| Compound | Space group | System | Functional | Result |
|---|---|---|---|---|
| marcasite-type osmium ditelluride | - | - | r²SCAN | formation energy -0.15 eV/atom |
| Ca₂Co₁₂P₇ | P6̄, hexagonal | - | r²SCAN | formation energy -0.63 eV/atom |
| Mg3MoO6 | R3 | - | r²SCAN | density 4.20 g/cm³; energy above competing phases 44 meV/atom; cohesive energy 5.42 eV/atom |
| Cu₅Si (pentacopper silicide) | P6̄2m, hexagonal | (0001)-oriented surface | r²SCAN | surface energy 1.41 J/m2 |
| Lu₂UO₆ | Immm, orthorhombic | - | r²SCAN | density 10.49 g/cm³; energy above competing phases -51 meV/atom; cohesive energy 7.16 eV/atom |
| Ag2CdSiTeSe3 | Cm | - | HSE | formation energy -0.41 eV/atom |
| NiHfBr₆ | R3, rhombohedral | temperature: 300 | Boltzmann equation in the hybrid HSE06+D3 | mean width of the phonons, as a share of their frequency, in HSE06 at 300 K 2.7 %; share of the lattice thermal conductivity that is tunnelling between modes at 300 K by the Boltzmann equation in HSE06 6.42 % |
| Li₄Mg | R3̄m, rhombohedral | - | r²SCAN | phonon-limited resistivity at 300 K along the best direction in r2SCAN 9.12 μΩ cm |
| ordered MgTe₀.₅S₀.₅ | R3m, rhombohedral | - | Boltzmann equation in r²SCAN+rVV10 | ratio of the best direction's lattice thermal conductivity to the worst's at 300 K by the Boltzmann equation in r2SCAN 1.54; lattice thermal conductivity in its worst direction at 300 K by the Boltzmann equation in r2SCAN 8.34 W/(m K); mean width of the phonons, as a share of their frequency, in r2SCAN with dispersion forces at 300 K 0.9 %; mean lattice thermal conductivity at 300 K by the Boltzmann equation in r2SCAN 11.35 W/(m K) |
| Ca₂ZnGe₂O₇ | P4̄2₁m, tetragonal | - | HSE | formation energy -2.23 eV/atom |
| KInO₂ | R3̄m, rhombohedral | - | r²SCAN | computed Kane energy of the transition across the least direct gap 0.00 eV |
| pyrite-type NiS2 | Pa-3 | - | r²SCAN | magnetic moment 0.00 μB/atom |